Simulation summary

PET-MAD-S 1.6 (machine-learned potential) gives Zr4HfC2N3 in Cm (under biaxial strain of -2.4% in the (001) plane) an atomic volume of 12.0 Å3/atom. DFT (PBE) gives CaMn2Zn3 in P6/mmm a unit-cell parameter a of 9.298 Å and a c of 4.301 Å. DFT (PBEsol) predicts that TiBaO2S in P4/mmm (lattice fixed to that of PbTiO2S) has a directionally averaged hole effective mass (harmonic mean) of 0.495 m_e. SevenNet-l3i5 (machine-learned potential) predicts that AlBaAsO3F2 in P-62c has a formation energy of -2.49 eV/atom.